Simulation summary

[r2SCAN ΔSCF] amorphous form of Ga2O3, Ga atom (neighbours O at 1.85, 1.89 and 1.93 Å; H at 1.69 and 1.81 Å; nearest metal Ga at 3.15 Å; 1.57 Å from the defect) at an O vacancy holding two H (charge 0; as two H on metals; the missing O was bonded to 3 Ga; nearest metals Ga at 1.6 Å, Ga at 1.8 Å, Ga at 2.7 Å, Ga at 2.8 Å and Ga at 3.4 Å) (remark: not checked against measurements; a learned potential made the glass): EB(Ga 2p) − ⟨EB(Ga 2p, defect-free film)⟩ = 0.03 eV
[PBEsol ΔSCF on r2SCAN geometries] InGaZnO4 (space group No. 10), vacancy on the Ga sublattice (V_Ga), Ga and Zn ordered in rows, charge -3, atom: Ga with 5 O at 1.86 to 2.02 Å, 3.0 Å from the defect (remark: such values missed their lab check, which had only other elements): Ga 2p core-level shift (CLS) referenced to the ideal bulk crystal = -1.35 eV
[r2SCAN ΔSCF on HSE06 geometries] amorphous Al2O3 on an amorphous In3GaZn2O8 substrate, Ga atom (bonded to 6 O at 1.87 to 2.28 Å; 3.1 Å from the defect's centre; at the interface) at an O vacancy (charge 0; 2.8 Å into the amorphous In3GaZn2O8 from the interface) in a stack (remark: atoms' shifts narrowly missed their lab check; one small model of the interface; includes a wider rearrangement of the stack; not converged with the cell's size): Ga 2p BE shift (reference: mean peak position inside the amorphous In3GaZn2O8, defect absent) = 0.68 eV
[PBEsol ΔSCF on r2SCAN geometries] CuAu-type In0.5Ga0.5As, H–H complex (H_i–H_i), In and Ga in alternate (001) planes (the real alloy is mostly random), charge 0, atom: Ga with 4 As at 2.46 to 2.48 Å, 5.1 Å from the defect (remark: such values missed their lab check, which had only other elements; one k-point can split like atoms by about 0.3 eV): Ga 2p core-level shift (CLS) referenced to the ideal bulk crystal = -0.04 eV
[r2SCAN ΔSCF] amorphous Ga-Zn oxide (Ga:Zn = 2:1), Ga atom (with a share of the trapped electrons; neighbours O at 1.87, 1.87 and 1.98 Å; nearest metal Ga at 2.60 Å; 1.51 Å from the defect) at an O vacancy (charge 0; the missing O was bonded to 2 Ga and 1 Zn; nearest metals Ga at 1.5 Å, Ga at 1.7 Å, Zn at 2.2 Å, Ga at 3.2 Å and Ga at 3.3 Å) (remark: not checked against measurements; a learned potential made the glass): EB(Ga 2p) − ⟨EB(Ga 2p, defect-free film)⟩ = -0.36 eV
[r2SCAN ΔSCF] amorphous In-Ga-Zn-O (In:Ga:Zn = 2:1:1), Ga atom (with a share of the trapped electrons; neighbours O at 1.88, 1.89 and 1.99 Å; nearest metal In at 2.80 Å; 1.66 Å from the defect) at an O vacancy (charge 0; the missing O was bonded to 2 In, 1 Ga and 1 Zn; nearest metals Ga at 1.7 Å, In at 2.0 Å, In at 2.2 Å, Zn at 2.2 Å and Zn at 3.1 Å) (remark: not checked against measurements; a learned potential made the glass; it may ionize in a larger cell): EB(Ga 2p) − ⟨EB(Ga 2p, defect-free film)⟩ = -0.33 eV
[HSE06 ΔSCF] GaN capped with SiO2 on its polar surfaces, Ga atom (bonded to 3 N at 1.85 to 1.87 Å; 2.3 Å from the defect's centre; 1.2 Å into the GaN from the interface at the Ga face (0001) of GaN) at a Ga dangling bond (backed by three N) with added H (charge +2; 1.1 Å into the amorphous SiO2 from the interface at the Ga face (0001) of GaN) in a stack (remark: atoms' shifts narrowly missed their lab check; one small model of the interface; the passivant doesn't stay bonded at the defect; a bond of the stack has broken; the defect has rebonded away from its first site): Ga 2p core-level shift relative to the same atom in the defect-free structure = 2.28 eV
[HSE06 ΔSCF on r2SCAN geometries] amorphous Ga-Zn oxide (Ga:Zn = 5:1), Ga atom (with a share of the trapped electrons; neighbours O at 1.92, 1.92 and 1.93 Å; H at 2.15 Å; nearest metal Ga at 2.44 Å; 1.54 Å from the defect) at an O vacancy holding one H (charge -1; as H on metal; the missing O was bonded to 3 Ga; nearest metals Ga at 1.5 Å, Ga at 1.7 Å, Ga at 1.9 Å, Ga at 3.3 Å and Ga at 3.5 Å) (remark: not checked against measurements; a learned potential made the glass; metals trap two of the electrons, and in HSE06 such forms are almost never as stable as charge +1; without the cell's charged background, about 0.2 eV higher per unit of positive charge): EB(Ga 2p) − ⟨EB(Ga 2p, defect-free film)⟩ = -0.47 eV